When the reaction O-InMe2* + glycol → O-InMe(OCH2CH2OH)* + CH4 (co-reactant's ligand exchange; following O-H* + InMe3 → O-InMe2* + CH4; the grafted In is bonded to one O and one OH of the surface) on α-cristobalite SiO2(101) with 4.9 single silanols per nm² (1.63 nm² cell) is calculated with r²SCAN+rVV10, the change in zero-point energy from the adsorbed initial state to the transition state is -0.12 eV, the ZPE correction to the TS energy (relative to separated reactants) is -0.11 eV and the ΔE_ZPE of reaction, separated products minus separated reactants is -0.10 eV. We ran r²SCAN on r²SCAN+rVV10 geometries on a C atom (in C2H5Zn; bonded to 2 H, C and Zn) of the adsorbed product of the step S-H* + ZnEt2 → S-ZnEt* + C2H6 on cubic (zinc-blende) ZnS(110) with a 1:1 H2S:top-layer Zn ratio, one third of the H2S split to SH + H (adsorbed at an areal density of 0.82/nm²) (remark: the surface is metastable, as it has a lower form; the product may have lower forms) and found that its Bader charge on C in the ground state is -0.26 e, its Bader charge of C with the core hole (hole charge included) is -1.14 e and its Bader electrons gained by the adsorbate upon core-hole creation (overestimates the charge transfer) is 0.24. When an O atom (neighbours Ga at 1.92 Å (which has 4 O), Ga at 2.00 Å (4 O), Zn at 2.06 Å (4 O), Zn at 2.26 Å (4 O); 2.39 Å from the defect) at an O vacancy (charge +2; the missing O was bonded to 1 Ga and 3 Zn; nearest metals Ga at 2.0 Å, Zn at 2.1 Å, Zn at 2.7 Å, Zn at 2.8 Å and Ga at 3.4 Å) in amorphous In-Ga-Zn-O (In:Ga:Zn = 1:3:6) (broadening of 1 eV, energy axis shifted so the ZnO peak matches experiment) is calculated with LAK with a full core hole on r²SCAN geometries (remark: not checked against measurements; a learned potential made the glass), the absolute height of the 1st of 2 peaks in the oxygen K-edge absorption spectrum is 1.33 Mb and the maximum cross-section σ_max of O K-edge absorption peak 2 of 2 is 0.37 Mb. When a free-standing (0001) film of 4 cation layers cut from hexagonal (P-3m1) La2O3 (indexed on a 3.9 × 3.9 × 6.1 Å cell, 2×2 cell, with 1 NH3 taken up on each face per 53 Å² cell) is calculated with one-shot HSE06 on r²SCAN+rVV10 orbitals and geometries (remark: not checked against measurements; sensitive to the arrangement of H; the k-mesh can miss a band edge), the electron affinity from the bulk CBM, averaged over both surfaces is -0.21 eV. When ruthenium at the coincidence-site-lattice interface between copper (111) and tantalum-terminated rock-salt TaN(111) (solute on the most open Cu site, one per 0.72 nm², 13:9 cell match, 13.9° rotation, TaN strain -2.3% and -2.3%) is calculated with DFT-r2SCAN (remark: not checked against measurements; an idealized interface, with no sites tried inside the TaN; the partner has distorted), the segregation energy ΔE_seg from a bulk Cu substitutional site (negative if bound) is -0.75 eV. When the reaction Ru(C6H6)(chd)* + O* → Ru(cyclo[CCHCHCHCHCH])(chd)* + OH* on Ru(10-11) (chd: 1,3-cyclohexadiene) is calculated with harmonic transition-state theory on rev-vdW-DF2 (remark: this method missed its lab check on barriers), the log₁₀(k1/s⁻¹), forward step, per site with θ = 1 for each adsorbed reactant, T = 200 °C is 0.3, the log₁₀(k1/s⁻¹), forward step, per site with θ = 1 for each adsorbed reactant, T = 300 °C is 2.6 and the log₁₀(k1/s⁻¹), forward step, per site with θ = 1 for each adsorbed reactant, T = 400 °C is 4.2. When Ir(acac)(CO)2* → Ir(acac)(CO)* + CO* on Ir(211) with 2.2 B per nm² preadsorbed (1.82 nm² cell, acac: acetylacetonate) is calculated with harmonic transition-state theory on r²SCAN+rVV10//rev-vdW-DF2 (remark: the same calculation in rev-vdW-DF2 missed its lab check on clean surfaces' barriers; may be too fast, as any rise to the separated fragments isn't counted), the log₁₀ of the forward rate constant kf (s⁻¹) at 200 °C is 11.6, the log₁₀ of the forward rate constant kf (s⁻¹) at 300 °C is 11.8, the log₁₀ of the forward rate constant kf (s⁻¹) at 400 °C is 12.0 and the log10 of the reaction probability per gas-surface collision at 300 °C is 0.0. When Mg on Ga's site next to a vacancy of N in wurtzite GaN in P63mc (net spin 0 μB at charge +2 and 1 μB at charge +1) is calculated with DD-r²SCAN + one-dimensional multiphonon theory with HSE06 coupling (remark: one charge is never the lowest (negative U); such values missed their lab check badly, and real capture can be far faster), the σp(T = 300 K) for direct multiphonon capture of a hole at a defect of charge +1 is 1e-17 cm². We ran DFT-r2SCAN on W segregant at the Al-terminated Ir(111)/α-Al2O3(0001) coincidence interface (1 solute per 0.77 nm², 3:1 surface unit cell match, twist angle 30°, Al2O3 strain -1.1% and -1.1%) (remark: not checked against measurements; an idealized interface, with no sites tried inside the Al2O3; the cell's two interfaces act on each other across the thin layer) and found that its solute segregation energy to the free Ir fracture surface relative to a substitutional site in bulk Ir (negative if bound) is -0.35 eV. We ran DFT-HSE06 on S on N's site next to Zn on Al's site in wurtzite AlN in P63mc (in its lowest form at each charge) (remark: not checked against measurements) and found that its (+1/0) charge transition level above the VBM at -1.5% hydrostatic volume change is 0.333 eV, its (+1/0) charge transition level above the VBM at +1.5% hydrostatic volume change is 0.348 eV, its ε(+1/0) − E_VBM at -2% biaxial (001) strain is 0.358 eV, its ε(+1/0) − E_VBM at +2% biaxial (001) strain is 0.294 eV, its CTL (+1/0) from the valence band edge at -1% strain, [100] uniaxial loading, most favourable orientation is 0.351 eV and its CTL (+1/0) from the valence band edge at +1% strain, [100] uniaxial loading, most favourable orientation is 0.334 eV. We ran DFT-HSE06 on the Y-La pair (Y_Hf–La_Hf) in monoclinic hafnium dioxide in No. 14 (charge -1, spin 1/2, about C1 symmetry, nucleus: Hf with 7 O at 2.03 to 2.30 Å, 4.0 Å from the atom with the most spin) (remark: this charge is never the stable one) and found that its local spin population from Voronoi analysis is 0.006 electrons, its p-projected spin magnetization within the atom's PAW sphere is 0.002 electrons and its integrated d spin density inside the atomic PAW sphere is 0.003 electrons. When a Zn atom (neighbours O at 2.00, 2.00, 2.19 and 2.28 Å; H at 1.59 Å; nearest metal Zn at 2.96 Å; 1.59 Å from the defect) at interstitial H (charge -1; as H on metal; nearest metals Zn at 1.6 Å, Ga at 1.7 Å, Zn at 3.0 Å, Ga at 3.2 Å and In at 3.3 Å) in amorphous InGaZnO4 generated with a cooling rate of 3 K/ps is calculated with LAK on r²SCAN geometries (remark: such values missed their lab check; a learned potential made the glass; usually not the lowest form at this charge), the C_Q(⁶⁷Zn) is 31.9 MHz and the electric field gradient asymmetry parameter is 0.83. When a substitutional Os impurity at the Si site (Os_Si) in MoSi2 (molybdenum disilicide) in No. 139 (chemical-potential range limited by precipitation of the pure elements or by vacancies forming spontaneously, without other compounds as competing phases) is calculated with PBEsol on r²SCAN geometries (remark: not checked against measurements; may not be converged with the cell's size), the defect formation energy of dissolved Os, Mo-rich chemical potentials, bulk Os reference is 3.28 eV and the defect formation energy of dissolved Os, Si-rich chemical potentials, bulk Os reference is 4.19 eV. When the gas-phase ligand-exchange reaction TaH2F3 + BH3 → TaH3F2 + BH2F is calculated with ωB97X-D3(BJ), the d(Ta–H) of the new bond in the first product is 1.73 Å, the Ta–H Mayer bond order in the first product (new bond) is 0.96, the Hirshfeld charge q(Ta) in the first product is 0.73 e, the B-F bond length in the second product (bond formed by the reaction) is 1.32 Å, the MBO of the newly formed B–F bond in product 2 is 1.21 and the Hirshfeld charge on B in the second product is 0.26 e. We ran ωB97X-D3(BJ) on gaseous AsH(NEtMe)2 (name: bis(ethylmethylamino)arsine) and found that its zero point energy (ZPE) is 6.308 eV. We ran HSE06-D3(BJ)//r²SCAN+rVV10 on the etch step (*Ge)GeI3 → *GeI + GeI2(g) (GeI2 leaving; once the site has reacted with 2 HI) on Ge(111) with every top Ge atom bearing a single H (in-plane supercell area: 1.25 nm2) (remark: r2SCAN+rVV10 missed its lab check on barriers; the saddle may be that of another motion) and found that its activation barrier is 0.66 eV, its barrier for the reverse step, starting from an intermediate is 0.46 eV and its overall energy barrier, desorption included (largest energy rise from any state to any later state) is 1.09 eV.